Compound	Symmetry	System	Theory	Remark	Result
3R-molybdenum(IV) sulfide	-	Al substituting for Mo (AlMo), chemical potentials referenced to the elemental phases	HSE06	a hybrid suits this metal reservoir poorly; not checked against measurements	formation energy with Fermi level in mid gap 2.82 eV; most stable charge with Fermi level in mid gap -1 e; formation energy with Fermi level at valence band top (charge 0) 3.24 eV; formation energy with Fermi level at valence band top (charge -1) 3.49 eV; formation energy with Fermi level at valence band top (charge -2) 4.21 eV; formation energy with Fermi level at valence band top (charge -3) 5.39 eV
zinc-blende CdS	F-43m	Zr on Cd's site, with the pure elements as reservoirs	rev-vdW-DF2 with HSE06 band edges	not checked against measurements	formation energy with Fermi level in mid gap -2.04 eV; most stable charge with Fermi level in mid gap 2 e